Computed values

1. zircon-type ZrSiO4, Pt_i: r2SCAN Q_Bader(Pt), q = -3 -1.15 e, Q_Bader(Pt), q = -4 -1.71 e
2. Al3YN4 (Cm), Pt_Al, alloy with ordered site occupancy, 2a crystallographic site with 4 adjacent nitrogen atoms, 1.95 Å away on average: r2SCAN (remark: this charge state isn't settled) Q_Bader(Pt), q = +1 0.69 e
3. sphalerite ZnSe, Pt_i: r2SCAN Q_Bader(Pt), q = +2 -0.06 e, Q_Bader(Pt), q = +1 -0.28 e, Q_Bader(Pt), q = 0 -0.43 e
4. cubic La2O3 (Ia-3), Pt_i: r2SCAN (remark: the guest may have taken a host atom's site) Q_Bader(Pt), q = -2 -1.11 e